ordered CaAg4Zn0.5Hg0.5 (P-6m2, #187) / PET-MAD-S 1.6 (machine-learned potential) / softest optical mode frequency at q = 0 (negative if unstable): 27.41 cm-1
Rh3Nb2Ta (P4/mmm, #123) / MACE-MPA-0 (machine-learned potential) / softest optical mode frequency at q = 0 (negative if unstable): 64.96 cm-1
CuNiHf4 (P4/mmm, #123) / SevenNet-0 (machine-learned potential) / softest optical mode frequency at q = 0 (negative if unstable): 45.77 cm-1
PtHf2Te6 (P-3m1, #164) / rVV10 / softest optical mode frequency at q = 0 (negative if unstable): 19.69 cm-1
ZnPb3S2Se2 (R3m, #160) / PET-OMat-S (machine-learned potential) / softest optical mode frequency at q = 0 (negative if unstable): -35.15 cm-1
ordered Mg2PtIn0.5Al0.5 (P-6m2, #187) / PET-OMAD-S (machine-learned potential) / softest optical mode frequency at q = 0 (negative if unstable): 60.89 cm-1
CuSrBaSb2 (Cmc2_1, #36) / MACE-MPA-0 (machine-learned potential) / softest optical mode frequency at q = 0 (negative if unstable): 38.05 cm-1
ordered Sr2.5Ca0.5Ag2Li (C2/m, #12) / r²SCAN / softest optical mode frequency at q = 0 (negative if unstable): 37.85 cm-1
Zn3RhCa2 (R-3m, #166) / PET-MAD-S 1.6 (machine-learned potential) / softest optical mode frequency at q = 0 (negative if unstable): 96.61 cm-1
HfTiZn (P4/nmm) / PBEsol / softest optical mode frequency at q = 0 (negative if unstable): 60.28 cm-1
SrCs2F4 (I4/mmm, #139), -1% equibiaxial strain in (001) / PET-OMAD-S+D3(BJ) (machine-learned potential) / softest optical mode frequency at q = 0 (negative if unstable): 31.55 cm-1
Cu4NiZr (F-43m, #216) / PBEsol / softest optical mode frequency at q = 0 (negative if unstable): 97.01 cm-1 / electron-phonon coupling constant λ: 0.165 / electron mean free path at 300 K: 11.38 nm